Calculated properties

formula, case, method, remark, O 1s BE shift (initial state only) vs. mean O BE of the defect-free film [eV], "O 1s binding energy shift without final-state effects, relative to the same atom in the absence of the defect [eV]"
amorphous InGaZnO4 (cooled at 270 K/ps), "O atom (bonded to 3 In and 2 Zn; to 1 In and 2 Zn without the defect; 3.71 Å from the defect) at interstitial H (charge +1; as a hydroxyl; nearest metals Ga at 2.4 Å, Zn at 2.5 Å, Zn at 2.6 Å, In at 2.9 Å and Zn at 2.9 Å)", r²SCAN, "not checked against measurements; a learned potential made the glass; includes a lasting rearrangement of the glass; without the cell's charged background, about 0.2 eV higher per unit of positive charge; with the core hole its sign may differ", 0.05, 0.21